tetragonal FePdNi (I4mm) by EAM (force field) (remark: without LO-TO splitting) -> highest optical phonon frequency at Γ 251 cm⁻¹
orthorhombic osmium tetrachloride (Cmmm), +2% biaxial strain in the (001) plane by PBE0 -> largest local spin magnetic moment μ_spin 1.474 μ_B
cubic zinc diarsenide (Pa3̄) by PBEsol -> DOS within ~0.4 eV of EF 0.529 states/eV per atom
tetragonal YMnCoGe₂ (I4̄m2) by PET-OMat-S (machine-learned potential) (remark: without LO-TO splitting) -> highest optical phonon frequency at Γ 282 cm⁻¹